Simulation summary

With PBE, we obtain for BiLi2NbO6 (R3) (R3 order with 40% unlike pairs) (remark: doubtful) a density of states within about 0.4 eV of the Fermi level of 0.280 states/eV per atom.